DFT results

At the r2SCAN ΔSCF on r2SCAN+rVV10 geometries level, a C atom (bonded to 3 H and C) of intact adsorbed MeCHO on dehydrated amorphous SiO₂ with strained, exposed Si sites and 1.4 free OH/nm² (θ = 0.69 nm⁻²) (remark: its lab check passed, but had no case like this; one small patch, and a learned potential made the glass; the surface is metastable, as it has a lower form; at best metastable, as a reacted form is lower; less sure, as electrons probably drifted into a level that the hole pulls down) shows a core-level C 1s binding energy (from the vacuum level of the adsorbate-free surface, calibrated to one measured line) of 292.03 eV.